crystal, symmetry, functional, remark, result
Y2C3N6, C2/m, DFT-r2SCAN, doubtful, hole mass (harmonic mean over directions) 1.569 m_e
Cu2CdGeSe2S2, Fmm2, DFT-r2SCAN, -, hole mass (harmonic mean over directions) 0.453 m_e; median energy of the optical transitions 4.104 eV; energy of mixing from Cu2CdGeSe4 and Cu2CdGeS4 in the I-42m structure 7.016 meV/atom
Cs4BiSbO5, "Cm, monoclinic", LAK, doubtful, hole mass (harmonic mean over directions) 2.987 m_e
ordered MgAl1.5Ga0.5Te4, "C2, monoclinic", DFT-HSE06, -, hole mass (harmonic mean over directions) 0.385 m_e; energy of mixing from MgGa2Te4 and MgAl2Te4 in the I-4 structure 0.667 meV/atom
CdBe2SeS2, Cc, DFT-PBEsol, doubtful, hole mass (harmonic mean over directions) 0.886 m_e
Sn4RuP4, "P1, triclinic", DFT-PBEsol, -, hole mass (harmonic mean over directions) 0.723 m_e
Ga6Al2P4SbAs3, Cm, DFT-PBEsol, -, hole mass (harmonic mean over directions) 0.171 m_e; energy of mixing from Ga3AlP2Sb2 and Ga3AlP2As2 in the Pm structure 11.20 meV/atom
ScTeI, "Pmmn, orthorhombic", r2SCAN+D3(BJ), -, hole mass (harmonic mean over directions) 0.354 m_e
InAlSe2, C2/c, r2SCAN+rVV10, -, hole mass (harmonic mean over directions) 0.419 m_e
Ag2HgSiSTe3, "Cm, monoclinic", DFT-PBEsol, -, hole mass (harmonic mean over directions) 0.144 m_e
CsK2CdF5, Immm, DFT-r2SCAN, doubtful, hole mass (harmonic mean over directions) 1.894 m_e
NaTaBr6, "C2/m, monoclinic", rVV10, doubtful, hole mass (harmonic mean over directions) 1.499 m_e
ordered GaP0.2As0.8, "I-4m2, tetragonal", DFT-r2SCAN, -, hole mass (harmonic mean over directions) 0.143 m_e
Ba3ScAlO6, "Cmcm, orthorhombic", DFT-r2SCAN, -, hole mass (harmonic mean over directions) 1.353 m_e; energy of mixing from Ba3Al2O6 and Ba3Sc2O6 in the I4/mmm structure -17.23 meV/atom
ordered In0.4Ga0.6P0.4Sb0.6, "Cm, monoclinic", r2SCAN+D3(BJ)-ATM, doubtful, hole mass (harmonic mean over directions) 0.081 m_e
YGaF6, "Fm-3m, cubic", mBEEF, doubtful, hole mass (harmonic mean over directions) 4.042 m_e